crystal	space group	system	functional	remark	result
CsAs4N3O6	P6/mmm	+5.4% shear strain between [1-100] and [11-20]	PBEsol	doubtful	direction-averaged hole mass m_h (harmonic mean) 2.477 m_0
K2CrCl2Br2	No. 139	-	PET-OMat-S (machine-learned potential)	-	bulk modulus 20 GPa
CrAu2	No. 139	-1.2% uniaxial strain along [001]	LDA	-	V/N 15.6 Å3/atom
CaZn2Si2	No. 139	-	OFR2	doubtful: it includes the strain energy of another functional's geometry	formation energy -0.31 eV atom⁻¹
TaNb2Cr2N5	No. 44	at 5 GPa	PBEsol	-	density of states N(E) averaged over approximately E_F ± 0.2 eV 0.487 states/eV per atom; spin polarization ratio near the Fermi energy 14.08 %; highest spin magnetic moment among all atomic sites 2.142 μB
Mo3Ir4Co	No. 35	-	r2SCAN	-	density of states N(E) averaged over approximately E_F ± 0.2 eV 0.978 states/eV per atom; shear modulus (VRH average) 136.7 GPa; Young's modulus (Voigt–Reuss–Hill average) 357.7 GPa; VRH Poisson's ratio 0.308; polycrystalline P-wave velocity 5.515 km s⁻¹; polycrystalline transverse sound velocity 2.903 km s⁻¹
cubic SnTiO3	-	started as Pmmm	AM05	-	E − E(P4mm) 58.97 meV per atom
TaSe2	No. 42	-1% biaxial strain in the (010) plane	LDA	-	density of states N(E) averaged over approximately E_F ± 0.2 eV 0.815 states/eV per atom; average v_F 2.632 10⁵ m/s